Q: What does r²SCAN molecular dynamics give for a recoiling Sb atom in GaSb (F-43m) (bonded to 4 Ga, 144-atom cell at 0 K, kicked along [-0.08 -1 -0.75], 33° from pointing at a bonded neighbour, on a line that passes 0.7 Å from the Sb atom 4.3 Å ahead, one trajectory after a recoil of 17.2 eV)?
A: The potential energy over the perfect crystal's (at 7.33 fs) is 0.72 eV, the potential energy over the perfect crystal's (at 11.77 fs) is 1.89 eV, the potential energy over the perfect crystal's (at 16.41 fs) is 3.48 eV, the potential energy over the perfect crystal's (at 24.06 fs) is 5.22 eV, the potential energy over the perfect crystal's (at 35.81 fs) is 4.53 eV and the potential energy over the perfect crystal's (at 51.71 fs) is 6.64 eV.